{"compound": "YInO3", "space_group": "R32", "method": "r2SCAN", "modulus of rigidity (Hill average) [GPa]": 63.68, "aggregate Young's modulus Y (VRH) [GPa]": 168.8, "elastic stiffness constant C11 [GPa]": 272.0, "elastic stiffness constant C12 [GPa]": 140.4, "elastic stiffness constant C13 [GPa]": 112.5}